Q: What does HISS give for a (101) slab of Mo5Ir4Ni intermetallic (No. 123) (10.8 Å thin film) (remark: doubtful: it includes the strain energy of another functional's geometry)?
A: The surface energy is 3.43 J/m2.

Q: What does GAM give for a (001) slab of WPt12 intermetallic (No. 204) (7.4 Å thin film)?
A: The density of states within about 0.2 eV of the Fermi level is 1.148 states/eV per atom.